crystal  case  theory  remark  (+2/-1) charge transition level above the VBM of monoclinic HfO2 [eV]
oxygen-vacancy–nitrogen complex near the interface of m-HfO2(001) grown on a-SiO2  2.5 Å into the monoclinic HfO2 from interface 1  HISS  one site in one model; the same calculation in HSE06 missed its lab check  2.27